Calculated properties

Task: estimate the HSE06 on r²SCAN geometries result for a Ga atom (bonded to 4 O; 2.33 Å from the defect) at interstitial H (charge -1; as H on metal; nearest metals In at 1.8 Å, Ga at 2.3 Å, Ga at 2.5 Å, In at 3.0 Å and In at 3.1 Å) in a-In-Ga-O (cation ratio In:Ga = 1:2) (remark: such values missed their lab check; a learned potential made the glass; usually not the lowest form at this charge).
Answer: quadrupole coupling C_Q of ⁷¹Ga 15.0 MHz

Q: What does HSE06 on r²SCAN geometries give for a Ga atom (bonded to 5 O; 3.53 Å from the defect) at interstitial H (charge -1; as H on metal; nearest metals Ga at 1.5 Å, Ga at 2.2 Å, Ga at 2.6 Å, Ga at 3.2 Å and Ga at 3.3 Å) in amorphous In-Ga oxide (In:Ga = 1:5) (remark: such values missed their lab check; a learned potential made the glass; usually not the lowest form at this charge)?
A: The quadrupole coupling C_Q of ⁷¹Ga is -12.1 MHz.

Q: What does HSE06 on r²SCAN geometries give for a Ga atom (bonded to 4 O at 1.80 to 1.91 Å) in amorphous Ga-Zn oxide (Ga:Zn = 2:1) (defect-free, quenched sample 3) (remark: such values missed their lab check; a learned potential made the glass)?
A: The quadrupole coupling C_Q of ⁷¹Ga is -20.8 MHz.

Q: What does r²SCAN give for a Ga atom (bonded to 4 O; 2.84 Å from the defect) at an O vacancy holding one H (charge +1; as H on metal; the missing O was bonded to 1 Ga and 2 Zn; nearest metals Zn at 1.6 Å, Zn at 1.9 Å, Ga at 2.8 Å, Ga at 3.2 Å and Ga at 3.4 Å) in a-Ga-Zn-O (cation ratio Ga:Zn = 1:1) (remark: such values missed their lab check; a learned potential made the glass; includes a lasting rearrangement of the glass)?
A: The quadrupole coupling C_Q of ⁷¹Ga is -18.4 MHz and the field-gradient asymmetry η is 0.43.